Simulation summary

Formula; System; Theory; Remark; EB(Mo 3d5/2) (EF = 0, calibrated to one experimental line) [eV]; Binding energy offset of the molybdenum 3d5/2 photoemission peak from the substrate's own peak [eV]
adsorbate-free Mo (110) facet; "surface Mo atom (bonded to 10 Mo, and to Cl of the adsorbate; level with the adsorbate-free surface's top heavy atom; one of 5 alike) beside the adsorbed product of the step TiCl4 → TiCl3* + Cl*, coverage 0.89 × 10¹⁴ cm⁻²"; PBEsol ΔSCF on r²SCAN+rVV10 geometries; "its lab check passed, but had no case like this; the product may have lower forms"; 227.74; -0.16